DFT results

Formula, Symmetry, System, Theory, Remark, Electron affinity [eV]
TaFeSr2O6, -, "film, in (010) orientation,, about 11 Å thick", HISS, not the ground state, 3.41
ZnBeS2, -, "film, in (010) orientation,, about 12 Å thick ({10-10} on the underlying hexagonal axes), with Te for the outermost S", DFT (PBEsol), -, 3.05
monoclinic Ca2Ge3O8, No. 12, "(110)-oriented surface, 5.1 Å film", r2SCAN+D3(BJ)-ATM, -, 3.43
monoclinic Bi3SbS2Te4, No. 6, "two-dimensional (2D) nanosheet, 2 layers", r2SCAN+D3(BJ), doubtful, 4.42
orthorhombic InSbTe3, No. 62, "two-dimensional (2D) nanosheet, 3 layers", r2SCAN+rVV10+SOC, -, 4.45
orthorhombic Al3B2As5, No. 44, "(100)-oriented surface, 7.4 Å film", GAM, -, 4.39
monoclinic AuRbSeS2, No. 15, "(110)-oriented surface, 10.9 Å film", DFT (r2SCAN), -, 3.44
orthorhombic SnCdPbTe3, No. 44, "(100)-oriented surface, 4.4 Å film", hybrid DFT (HSE06), -, 3.45